lone Ru atom adsorbed on H-covered Si(100)-2×1 (two H per dimer, one on each Si atom), adsorbate–surface reactions permitted | GGA-PBEsol (remark: the same calculation in r2SCAN+rVV10 missed its lab check; an atom lies within the surface; it reacts with the surface, and a lower structure may well be missing) | binding energy relative to the free atom (positive = bound): 5.66 eV
bcc Mo(211) roughened by 0.5 monolayer of its own atoms on random lattice sites, average of 2 samples, 146 Å² surface supercell | r2SCAN + Boltzmann transport (remark: this method missed its lab check) | drift-momentum loss fraction 1 − p on electron scattering (specular = 0): 0.771 | current-direction-averaged slope of film resistivity versus inverse thickness per surface, thick-film limit: 8.85 μΩ cm nm | resistivity size-effect coefficient per surface, Δρ × t, thick-film limit, transport along [1$\bar{1}$$\bar{1}$]: 7.55 μΩ cm nm | resistivity size-effect coefficient per surface, Δρ × t, thick-film limit, transport along [01$\bar{1}$]: 10.14 μΩ cm nm
H$_3$O⁺-promoted hydrolysis of the Si–N bond of the Si3N4 model cluster Si(NH$_2$)$_2$(OH)-NH$_2$ in water, 1 M etchant, 3 more waters treated explicitly, associative channel | DLPNO-CCSD(T)/CBS//B3LYP-D4 plus ωB97M-V/SMD solvation (remark: this method missed its lab check; a structure keeps a stray imaginary mode) | G(first intermediate, adduct) − G(separated reactants) at 25 °C: -24.1 kJ mol⁻¹
tetragonal P4mm PbTiO$_3$(001) ferroelectric capacitor with V(001) electrodes under short-circuit boundary conditions, 16 cation planes thick, ending in TiO2 below and PbO above, bcc V strained to fit the film, abrupt single-domain model, polarized away from the top interface, planes counted from the interface that the polarization points away from | r2SCAN+rVV10 (remark: not checked against measurements; the electrode is strained by up to 7.9%) | average atoms-in-molecules (AIM) charge per cation in cation layer 7: 1.43 e | average atoms-in-molecules (AIM) charge per cation in cation layer 8: 2.28 e | average atoms-in-molecules (AIM) charge per cation in cation layer 9: 1.43 e | average atoms-in-molecules (AIM) charge per cation in cation layer 10: 2.28 e | average atoms-in-molecules (AIM) charge per cation in cation layer 11: 1.43 e | average atoms-in-molecules (AIM) charge per cation in cation layer 12: 2.28 e
gas-phase dissociative ionization e⁻ + W(tBu)F5 → W(tBu)F4⁺ + F + 2 e⁻ | ωB97M-V//ωB97X-D3(BJ) (remark: not checked against measurements) | E$_{th}$ (thermochemical, 0 K): 12.11 eV
interstitial-type H defect near the boundary of non-crystalline HfO$_2$ on non-crystalline SiO$_2$, on the a-SiO$_2$ side, 2.5 Å from interface 2, bonds: 1 O at charge +1, 1 Si at charge -1 | r²SCAN (remark: one site in one model; shallow levels aren't counted; includes a wider rearrangement of the stack) | stable defect charge at E$_F$ − E$_V$ = 0, with E$_V$ that of a-HfO$_2$: 1 e | stable charge state with the Fermi level at the conduction band minimum of a-HfO$_2$: -1 e
H_i defect in amorphous In-Ga-Zn oxide, cation ratio In:Ga:Zn = 1:3:2, N = 168 atoms, sample 8 | DD-PBE0 (remark: a learned potential made the glass; the activation energy is too high, to judge by measurements) | percolation barrier for migration, referenced to the deepest site, charge +1: 1.30 eV
gas-phase fragmentation of the FeCl$_2$(CO)$_3$⁻ anion to FeCl$_2$(CO)$_2$⁻ and neutral CO | ωB97M-V//ωB97X-D3(BJ) (remark: not checked against measurements; far from the other functionals) | ΔE of dissociation at 0 K: 0.22 eV
bare TiN(100), C atom (bonded to 3 H and C) of intact adsorbed MeCHO, coverage 0.86 per nm² | r2SCAN on r2SCAN+rVV10 geometries (remark: the hole is probably overscreened in this small cell) | net Bader charge of the core-ionized carbon atom, core-hole charge included: -1.11 e | number of electrons gained by the adsorbate on core-hole formation from Bader analysis, which overestimates the charge transfer: 0.49
β-Si3N4(0001) with 6.0 Si-H and 6.0 NH per nm², recoil ejection of NH from the surface, kick along the outward normal to the group NH as a whole, which has 2 N-Si bonds to the surface and whose N lies 1.22 Å below the highest atom, 1.50 nm² cell at 0 K, one trajectory after a recoil of 11.21 eV | r2SCAN molecular dynamics | magnetic moment enclosed by the atom-centred spheres of the NH at a simulation time of 4.62 fs: 0.00 μB | magnetic moment enclosed by the atom-centred spheres of the NH at a simulation time of 10.03 fs: 0.00 μB | magnetic moment enclosed by the atom-centred spheres of the NH at a simulation time of 16.78 fs: 0.44 μB | magnetic moment enclosed by the atom-centred spheres of the NH at a simulation time of 24.39 fs: 0.50 μB | magnetic moment enclosed by the atom-centred spheres of the NH at a simulation time of 35.98 fs: 0.90 μB | magnetic moment enclosed by the atom-centred spheres of the NH at a simulation time of 52.7 fs: 1.04 μB
amorphous phase of In-Ga-Zn-O with 3:1:2 cation stoichiometry, In atom (with a share of the trapped electrons; neighbours O at 2.18, 2.21, 2.27, 2.29 and 2.33 Å; nearest metal In at 2.88 Å; 3.69 Å from the defect) at interstitial H (charge -1; as a hydroxyl; nearest metals Zn at 2.3 Å, Zn at 2.5 Å, In at 2.8 Å, In at 2.8 Å and Zn at 2.9 Å) | LAK ΔSCF on r2SCAN geometries (remark: not checked against measurements; a learned potential made the glass; it may ionize in a larger cell; metals trap two of the electrons, and in HSE06 such forms are almost never as stable as charge +1; without the cell's charged background, about 0.2 eV higher per unit of positive charge) | In 3d core-level shift (CLS) from the mean In binding energy in the pristine film: -0.77 eV
surface decomposition of AlCl₃I* to AlCl₂I* + Cl* on the Al termination of θ-CuAl₂(001) | optB88-vdW//rev-vdW-DF2 (remark: this method puts whole depositions too far uphill) | ΔE$_{rxn}$ (species adsorbed separately): -0.19 eV